Calculated properties

According to transition-state theory on optB88-vdW//r2SCAN+rVV10 (no better than guessing on published processes), the initial uptake of Mo(C6H6)2 with no inhibitor on amorphous MoO3 with 4.1 OH per nm² (a model of molybdenum's native oxide) versus amorphous SiO2 with 4.1 OH per nm² (precursor at 10 Pa) (remark: r2SCAN+rVV10 missed its lab check on sticking probabilities; first steps on ideal surfaces, not a film's selectivity; one patch of a glass that a learned potential made; the limits are for a further step that takes 1 s or no time; the slab has a lower form; this approach missed its lab check on selectivity; uptake on SiO2 may be too low; uptake on oxidised Mo may be too high) has a lower end of the estimated range of log10 of the oxidised Mo versus SiO$_{2}$ uptake-rate ratio at 150 °C of 0.0, a lower end of the estimated range of log10 of the oxidised Mo versus SiO$_{2}$ uptake-rate ratio at 250 °C of 0.5, a lower end of the estimated range of log10 of the oxidised Mo versus SiO$_{2}$ uptake-rate ratio at 350 °C of 1.0, an upper limit of log10 of the uptake rate on oxidised Mo over that on SiO$_{2}$ at 150 °C of 3.4, an upper limit of log10 of the uptake rate on oxidised Mo over that on SiO$_{2}$ at 250 °C of 6.2 and an upper limit of log10 of the uptake rate on oxidised Mo over that on SiO$_{2}$ at 350 °C of 8.1.